First-principles data

PET-OMat-S (machine-learned potential) gives Ni3IrSi4 [R3] a shear modulus (Hill average) of 49.05 GPa, a Young's modulus (Hill average) of 135.9 GPa, an elastic constant C11 of 251.5 GPa, an elastic constant C12 of 176.1 GPa, an elastic constant C13 of 154.7 GPa and an elastic constant C33 of 305.4 GPa.

PBE gives zinc-blende ZnS [F-43m] (+2% uniaxial strain along [111], other dimensions held) a theoretical band gap of 2.09 eV. As measured, unstrained ZnS (sphalerite, F-43m) has a band gap of 3.67 eV.

r2SCAN predicts that CaCd2As2 [P-3m1] (remark: without LO-TO splitting) has a highest zone-center phonon of 189 cm⁻¹.

PET-MAD-S 1.6+D3(BJ) (machine-learned potential) predicts that MgSnO2 [P4mm] (at 2 GPa) has a volume of 16.0 Å³ per atom.

PBE+D3(BJ) gives Ga2In2SSe3 [P3m1] ((0001) biaxial strain, ε = +2.4%) an energy relative to the unstrained cell of 7.741 meV/atom and a mean in-plane stress, positive in tension of 1.965 GPa.

PBEsol gives hexagonal diamond tin [P63/mmc] a mean distance to the nearest neighbour of 2.825 Å, a lattice constant a of 4.610 Å, a lattice constant c of 7.570 Å and a mean distance from the Sn site to its 4 nearest neighbours of 2.828 Å.

PBE predicts that AlGa2NSb2 [I-4m2] (in the unit cell of Ga2AlNAs2) has a density of states within about 0.2 eV of the Fermi level of 0.271 states/eV per atom.

PBE predicts that Cd2MnZnSe4 [Cm] has a density of 5.058 g/cm³, a mean distance to the nearest neighbour of 2.550 Å, a lattice constant a of 14.09 Å, a lattice constant b of 4.248 Å, a lattice constant c of 7.362 Å and a β of the conventional cell of 99.94 °.

r2SCAN predicts that Ga2InN3 [P3m1] has an elastic Debye temperature of 509.0 K.

PBEsol predicts that MnW3 [R-3m] has a volume of 14.7 Å³ per atom.

HSEsol gives ScRuLa2O6 [P4/mmm] (remark: doubtful) a magnetic moment of 0.10 μB per atom.

PBE+D3(BJ) predicts that aluminium chloride [C2/m] ((001) biaxial strain, ε = -2.4%) has an electron effective mass of 0.96 electron masses.